Calculated properties

crystal, space group, system, theory, remark, formation enthalpy [eV]
tetragonal TaRuCo2, #123, "neutral cobalt vacancy (V_Co), 32-atom cell, chemical potentials of the pure elements", PET-OMat-S (machine-learned potential), -, 1.95
hexagonal CaCuP, #194, "neutral phosphorus vacancy (V_P), 24-atom cell, chemical potentials of the pure elements", r²SCAN+rVV10, -, 4.34
tetragonal NaAgSe, #129, "neutral sodium vacancy (V_Na), 24-atom cell, chemical potentials of the pure elements", DFT (r2SCAN), doubtful: it includes the strain energy of another functional's geometry, 2.39
orthorhombic CoNi2Si6, #71, "neutral nickel vacancy (V_Ni), 36-atom cell, chemical potentials of the pure elements", DFT-PBEsol, -, 2.64
tetragonal GeHf3O8, #115, "neutral hafnium vacancy (V_Hf) (site 2 of 2), 24-atom cell, chemical potentials of the pure elements", MACE-MPA-0 (machine-learned potential), -, 16.22
orthorhombic WMo3S8, #25, "neutral molybdenum vacancy (V_Mo) (site 3 of 3), 24-atom cell, chemical potentials of the pure elements", vdW-DF, doubtful: it includes the strain energy of another functional's geometry, 5.99
TaS2, -, "neutral S vacancy in a sheet, 36-atom cell, S-rich", MACE-MPA-0 (machine-learned potential), -, 2.54
tetragonal WReO6, #123, "neutral rhenium vacancy (V_Re), 32-atom cell, chemical potentials of the pure elements", DFT-PBE, -, 12.46